Simulation summary

isolated Se⁰–Nb⁰ atom pair, lowest electronic state found, head-on collision, by centre-of-mass energy
functional: scalar-relativistic Hartree-Fock
remark: not checked against measurements
distance of closest approach (at 1 eV): 1.890 Å
distance of closest approach (at 3 eV): 1.818 Å
distance of closest approach (at 10 eV): 1.648 Å
distance of closest approach (at 30 eV): 1.424 Å
distance of closest approach (at 100 eV): 1.137 Å
distance of closest approach (at 300 eV): 0.871 Å

ZnF2/Rh(111) adsorption system
functional: detailed balance with unit sticking on RPBE//rev-vdW-DF2
remark: the same calculation in rev-vdW-DF2 missed its lab check on binding energies; some starts fell apart, so it may be short-lived
log10 of the desorption rate constant in s⁻¹ (200 °C): 7.9
log10 of the desorption rate constant in s⁻¹ (300 °C): 9.1
log10 of the desorption rate constant in s⁻¹ (400 °C): 9.8

gas-phase dissociative ionization e⁻ + GaCl2(NEtMe) → GaCl(NEtMe)⁺ + Cl + 2 e⁻
functional: r2SCAN-D4//ωB97X-D3(BJ)
remark: not checked against measurements
thermochemical threshold energy at 0 K: 11.27 eV

bare Pt(111), reaction Ru(PhEt)(Et-chd) → Ru(Et-chd)* + PhEt* (Ru(PhEt)(Et-chd) = (1-ethyl-1,4-cyclohexadiene)(ethylbenzene)ruthenium), 1.07 nm² cell
functional: RPBE//r2SCAN+rVV10
remark: not checked against measurements; its electronic state is in doubt
reaction energy (from the separated reactants to the adsorbed products, with the surface annealed): 0.18 eV

InGaZnO4 quenched into the amorphous state at 270 K ps⁻¹, In atom (bonded to 6 O; 2.66 Å from the defect) at interstitial H (charge -1; as H on metal; nearest metals Zn at 1.6 Å, Zn at 2.0 Å, In at 2.7 Å, Ga at 2.8 Å and Zn at 3.1 Å)
functional: r²SCAN
remark: not checked against measurements; a learned potential made the glass; usually not the lowest form at this charge; includes a lasting rearrangement of the glass; without the cell's charged background, about 0.2 eV higher per unit of positive charge; with the core hole its sign may differ
initial-state In 1s binding-energy shift (relative to its element's mean in the defect-free film): 0.01 eV
initial-state In 1s binding-energy shift (relative to the same atom without the defect): 0.15 eV

SiO2(101) (α-cristobalite, single SiOH: 4.9 nm⁻²), O atom (bonded to O and Si of the surface) of adsorbed atomic O, coverage 0.61 per nm²
functional: r2SCAN ΔSCF on r2SCAN+rVV10 geometries
remark: its lab check passed, but had no case like this; at best metastable, as a reacted form is lower; a bond of the surface opens; less sure, as electrons probably drifted into a level that the hole pulls down
core-level O 1s binding energy (from the vacuum level of the adsorbate-free surface, calibrated to one measured line): 538.86 eV
core-level O 1s binding-energy shift (relative to the substrate's own line): 0.89 eV
final-state (screening) part of the O 1s shift (relative to the substrate's own line): -0.35 eV

a-SiN:H with 20 at.% H (Si44N62H26 model), reaction Si-N + H2O → Si-OH + H-N of one molecule with one Si-N bond, at one 1.76 Å bond picked as typical, with the attacked Si bonded to 4 N, and the leaving N to 3 Si at angles of 120° and 122° to the bond
functional: transition-state theory on r2SCAN+rVV10
remark: not checked against measurements; the glass is a bond-switching model; the attacked bond doesn't fully break; no tunnelling or back reaction
log10 of the prefactor in s⁻¹ (including the zero-point term, 25 °C): 13.9
log10 of the rate constant in s⁻¹ (once the molecule is beside the bond, 400 °C): -2.9
log10 of the rate per bond in s⁻¹ (in equilibrium with the gas at 1 bar, 400 °C): -9.1
log10 of the prefactor in s⁻¹ (including the zero-point term, 400 °C): 13.2
log10 of the rate constant in s⁻¹ (once the molecule is beside the bond, 900 °C): 3.7
log10 of the rate per bond in s⁻¹ (in equilibrium with the gas at 1 bar, 900 °C): -3.2

a-In-Zn-O (cation ratio In:Zn = 2:1), In atom (bonded to 6 O; 3.80 Å from the defect) at an O vacancy (charge +2; the missing O was bonded to 4 In; nearest metals In at 2.0 Å, In at 2.1 Å, In at 2.3 Å, In at 2.6 Å and In at 3.4 Å)
functional: r²SCAN
remark: such values missed their lab check, which had only other elements; a learned potential made the glass
quadrupole coupling C_Q of ¹¹⁵In: -244 MHz
field-gradient asymmetry η: 0.58

(111) surface of silicon with every outermost atom terminated by a single hydrogen atom, etch step (*Si)SiI3 + HF(g) + H2O(g) → *SiH + H2O(g) + SiI3F(g) (HF breaking the last Si-Si back bond, with H2O as the proton's relay), 1.15 nm² cell
functional: RPBE//r2SCAN+rVV10
remark: r2SCAN+rVV10 missed its lab check on barriers; the saddle covers only part of the step
activation barrier (from the adsorbed state): 1.97 eV
transition-state energy (relative to the separated reactants): 1.69 eV
reverse barrier (from the adsorbed products): 3.07 eV

Cu (space group Fm-3m), Al-F pair (Al on Cu's site and F on Cu's site), 108-site supercell, 1.80 Å apart, on lattice sites 2.53 Å apart, sharing 4 host neighbours
functional: r²SCAN
shortest F-Cu distance: 2.37 Å
displacement of F off the lattice site: 0.76 Å

amorphous Si3N4 with 4.3 NH2 and 4.3 NH per nm², reaction N-H* + HfCl4 → N-HfCl3* + HCl at a full inhibitor layer of 1,2,4-triazole (bound by triazole + NH2* → C2H2N3* + NH3; 3.4 per nm²), 1.16 nm² cell, gas at 10 Pa
functional: transition-state theory on ωB97M-V//r2SCAN+rVV10
remark: not checked against measurements; its edge-sharing tetrahedra may be unusually reactive; one patch of a glass that a learned potential made; the slab has a lower form; with estimated vibrations
log10 of the net rate per site in s⁻¹, ignoring competing reactions (150 °C): -11.6
log10 of the net rate per site in s⁻¹, ignoring competing reactions (250 °C): -6.9
log10 of the net rate per site in s⁻¹, ignoring competing reactions (350 °C): -3.8

Si–N bond cleavage by aqueous H2F3⁻ in the silicon nitride cluster model Si(NHSiH3)2(OH)-NHSiH3, 3 further explicit waters, etchant at 1 mol/L, associative path
functional: r2SCAN-D4/SMD//B3LYP-D4
remark: this method missed its lab check; the change with temperature is unreliable; ωB97M-V's Si-N barriers are far below those from measured etch rates
log10 of the Eyring rate per bond in s⁻¹ (80 °C, 1 mol/L of etchant): 6.0

a-Ga-Zn-O (cation ratio Ga:Zn = 5:1), Ga atom (bonded to 5 O; 3.99 Å from the defect) at an O vacancy holding one H (charge +1; as H on metal; the missing O was bonded to 3 Ga; nearest metals Ga at 1.8 Å, Ga at 2.0 Å, Ga at 2.0 Å, Zn at 3.2 Å and Ga at 3.4 Å)
functional: r²SCAN
remark: not checked against measurements; a learned potential made the glass; includes a lasting rearrangement of the glass; without the cell's charged background, about 0.2 eV higher per unit of positive charge; with the core hole its sign may differ
initial-state Ga 1s binding-energy shift (relative to its element's mean in the defect-free film): -0.25 eV
initial-state Ga 1s binding-energy shift (relative to the same atom without the defect): -0.10 eV

Cu at the Σ13 (510)[001] symmetric tilt grain boundary in bcc Mo, substituting for Mo 2.2 Å from the boundary plane, one solute atom per 0.76 nm²
functional: r²SCAN
remark: this method missed its lab check
segregation energy from a substitutional site in bulk Mo (negative if bound): -0.41 eV

hafnium oxide (space group Pca2_1, orthorhombic), tantalum interstitial (Ta_i), in the lowest form on its migration path
functional: HSE
remark: depends on the cell's size; a rival form or path lies close; not checked against measurements
relaxation volume (charge +2, Fermi level at the valence band top): 18.3 Å³
relaxation volume (charge +2, Fermi level at the conduction band bottom): 21.1 Å³

zincblende GeSi (space group F-43m), Er-for-Ge substitution
functional: r2SCAN with HSE06 band edges
remark: this method missed its lab check
highest stable charge: 1 e
lowest stable charge: -1 e

nickel monoaluminide (space group Pm-3m, cubic), freestanding 1.07 nm (111) film, 13 atomic layers, both faces Al-terminated, with 7.1 H atoms/nm² adsorbed in an ordered layer on the top face, 300 K, current along [10-1]
functional: PBEsol on rescaled r2SCAN geometries
remark: not checked against measurements
ballistic conductance per width: 10.6 G₀/nm
ballistic conductance per cross-sectional area: 0.766 ×10¹⁵ S/m²
ratio to the bulk's ballistic conductance per area: 0.743
ratio to the bulk's conductivity (at the same constant relaxation time): 0.551
ratio to the clean film's ballistic conductance (along the same crystal direction): 1.12

a-In-Ga-O (cation ratio In:Ga = 1:1), O atom (bonded to 2 In and 1 Ga; 2.56 Å from the defect) at interstitial H (charge -1; as H on metal; nearest metals In at 1.9 Å, In at 2.0 Å, Ga at 2.6 Å, In at 2.9 Å and Ga at 3.4 Å)
functional: HSE06 on r2SCAN geometries
remark: such values missed their lab check; a learned potential made the glass; usually not the lowest form at this charge; includes a lasting rearrangement of the glass
quadrupole coupling C_Q of ¹⁷O: 5.80 MHz

reaction AlH(N(CH3)2)2* → Al(N(CH3)2)2* + H* on Al/Rh-terminated RhAl(110)
functional: r2SCAN+rVV10//rev-vdW-DF2
remark: the same calculation in rev-vdW-DF2 missed its lab check
activation barrier from the adsorbed reactant: 0.20 eV
energy of the transition state relative to the gas-phase reactant: -3.50 eV

the reaction MoO2N* → MoO2* + N* on Mo/N-terminated β-Mo2N(001)
functional: RPBE//rev-vdW-DF2
remark: this method puts whole depositions too far uphill
reaction energy (each species adsorbed separately): -0.40 eV

gaseous SiMe2(OSiMe3)⁺, singlet, cation of: dimethyl(trimethylsiloxo)silicon
functional: ωB97X-D3(BJ)
Si-C distance (center to ligand): 1.823 Å
Si-O distance (center to ligand): 1.549 Å
C-Si-C angle (at the central atom): 122 degrees
C-Si-O angle (at the central atom): 119 degrees

a-Si2N2O, reaction Si-N + NH3 → Si-NH2 + H-N of one molecule with one Si-N bond, at one 1.75 Å bond picked as typical, with the attacked Si bonded to 4 N, and the leaving N to 3 Si at angles of 90° and 151° to the bond
functional: rev-vdW-DF2 on r2SCAN+rVV10 geometries
remark: the same calculation in r2SCAN+rVV10 missed its lab check on reaction energies; a learned potential made the glass
reaction energy (from the free gas and the empty glass, negative if favourable): 2.27 eV

ZrSiO4 (space group I41/amd), vacancy of O, charge -1, spin 1/2, about Cs symmetry, nucleus: O with 1 Si at 1.68 Å and 2 Zr at 2.16 to 2.21 Å, 4.36 Å from the atom with the most spin
functional: r2SCAN on HSE06 geometries
remark: in a test radical the isotropic part was over 25% off the all-electron value
isotropic ¹⁷O hyperfine coupling a: 2.68 MHz
axial ¹⁷O hyperfine coupling b (A∥ = a + 2b): 0.23 MHz

antipolar Hf0.5Zr0.5O2 (orthorhombic, Pbca, No. 61) with cation-site occupancies of 12.5% Y and 6.25% Ce and a compensating O-site vacancy fraction of 3.12%, stress-free, one quasi-random Hf13Zr13Y4Ce2O62 cell
functional: GGA-PBEsol
shortest edge of the pseudocubic cell: 5.091 Å
middle edge of the pseudocubic cell: 5.136 Å
longest edge of the pseudocubic cell: 5.260 Å